First-principles data

r²SCAN predicts that MoTi2NbB4 [Amm2] (in the unit cell of NbW2MoB4) has a phonon-limited resistivity at 300 K of 16.0 μΩ cm. PET-OMat-S (machine-learned potential) gives Al2B2N2SbAs [Cm] a lowest optical phonon at the zone centre (negative if imaginary) of 101.7 cm⁻¹. PET-OMat-S (machine-learned potential) gives SnNi5 [Cmmm] a volume of 12.2 Å³/atom. PBEsol predicts that TaScSr2O6 [P4/mmm] has a lowest optical phonon at the zone centre (negative if imaginary) of -138.3 cm⁻¹, a mean electronic relative permittivity of 4.801, a long-wavelength refractive index (mean over directions) of 2.191 and a birefringence (extraordinary less ordinary index) of 0.017. rVV10 predicts that Ge2S3Te [Pmn2_1] has an energy of formation of -0.18 eV/atom. PBEsol gives Sn2GeSi [P3m1] (remark: without LO-TO splitting) a top optical phonon of 322 cm-1. SevenNet-l3i5+D3(BJ) (machine-learned potential) predicts that GdTeF [P4/nmm] has a volume of 21.2 Å³/atom. PBEsol gives SnSrSeO6 [P312] (in the unit cell of SrSnTeO6) a static permittivity of 12.1. PBEsol gives Si3C [P3m1] (5 GPa) a resistivity times mean free path, ρλ (in the basal plane) of 11.99 10⁻¹⁶ Ω m² and a resistivity times mean free path, ρλ (along c) of 18.95 10⁻¹⁶ Ω m². r²SCAN predicts that W3Nb2Ta [P4/mmm] has a lattice constant a of 3.224 Å, a lattice constant c of 9.704 Å, a density of 15.12 g/cm³, a mean distance to the nearest neighbour of 2.794 Å and a mean distance from Ta to its 8 nearest neighbours of 2.796 Å. MACE-MPA-0 (machine-learned potential) gives Sc2O2S [P-3m1] a shear modulus (Hill average) of 74.18 GPa, a Young's modulus (Hill average) of 186.8 GPa, an elastic constant C11 of 227.3 GPa, an elastic constant C12 of 89.70 GPa, an elastic constant C13 of 76.54 GPa and an elastic constant C33 of 224.8 GPa. r²SCAN gives beta-gallium sesquiselenide (+4.5% biaxial strain parallel to (010), zero out-of-plane strain) an energy relative to the unstrained cell of 27.06 meV/atom and a mean in-plane stress, positive in tension of 3.431 GPa. PET-OMat-S (machine-learned potential) gives HfSi3CGe3 [R3m] (remark: without LO-TO splitting) a top optical phonon of 637 cm-1. LDA predicts that Zn6S3TeSe2 [C2] (remark: doubtful: it includes the strain energy of another functional's geometry) has an energy of mixing from Zn2STe and Zn2SSe in the P-4m2 structure of 3.438 meV/atom. LDA predicts that Cs2SnF3Br [I4mm] has a hole mass (harmonic mean over directions) of 1.124 m_e. r²SCAN gives Zr5CN4 [P-6m2] a volume of 12.6 Å³/atom. PBEsol predicts that Ga2Ir2Gd [I4/mmm] has a volume of 17.6 Å³/atom. PBEsol predicts that aluminum orthoarsenate [I-4] ((001) biaxial strain, ε = +1%) has an energy relative to the unstrained cell of 0.306 meV/atom and a mean in-plane stress, positive in tension of 0.321 GPa. TM predicts that Si3Ge2Sn [I-4m2] (3 GPa) (remark: doubtful: the gap is so narrow that the bands may be crossed or inverted) has a computed smallest direct gap of 0.151 eV. PBEsol gives TlY2CsS4 [P-6m2] a lowest optical phonon at the zone centre (negative if imaginary) of 39.62 cm⁻¹, a mean electronic relative permittivity of 6.264, a long-wavelength refractive index (mean over directions) of 2.503 and a birefringence (extraordinary less ordinary index) of -0.058. PET-OMAD-S (machine-learned potential) predicts that YScAs2 [R-3m] has an elastic constant C44 of 68.68 GPa, a Poisson's ratio (Hill average) of 0.245, a longitudinal speed of sound in a polycrystal of 5.311 km/s, a transverse speed of sound in a polycrystal of 3.087 km/s and an elastic Debye temperature of 365.4 K. r²SCAN gives aluminium monoxycarbide [P-4m2] a computed band gap of 1.42 eV. LDA predicts that WNbS4 [C2/m] has a volume of 17.2 Å³/atom. r2SCAN+D3(BJ) predicts that SnHf2S3Se3 [P3m1] has a lattice constant a of 3.700 Å, a lattice constant c of 18.17 Å, a density of 6.232 g/cm³ and a mean distance to the nearest neighbour of 2.607 Å. r²SCAN predicts that epsilon1-Cu3Ge [Pmmn] (-1% uniaxial strain along [001]) has a density of states within about 0.2 eV of the Fermi level of 0.258 states/eV per atom, an energy relative to the unstrained cell of 0.359 meV/atom and a uniaxial stress, positive in tension of -1.094 GPa. PBEsol predicts that RbNaAuAs [Ama2] (remark: doubtful) has a static permittivity of 19.5. PBEsol predicts that AlHfZrC [P-3m1] (in the unit cell of ZrNbAlC) has a density of states within about 0.2 eV of the Fermi level of 0.352 states/eV per atom. HSE12s predicts that ZnNiAgLa [R3m] has an elastic Debye temperature of 213.9 K. HSE06 predicts that Sn2Cu2Eu [C2/m] has a density of states within about 0.2 eV of the Fermi level of 0.323 states/eV per atom, a spin polarisation near the Fermi level of -3.21 % and a largest spin moment on one atom of 6.969 μB. BEEF-vdW gives Ta6C5 [C2/m] ((001) biaxial strain, ε = +2%) a volume of 12.4 Å³/atom. r²SCAN gives Li2ZnSnS3Se [P1] a computed smallest direct gap of 2.480 eV. PBEsol+SOC predicts that Pt2MnTi [I4/mmm] has a density of states within about 0.2 eV of the Fermi level of 0.804 states/eV per atom, a largest spin moment on one atom of 3.374 μB and a largest orbital moment on one atom, in size of 0.029 μB.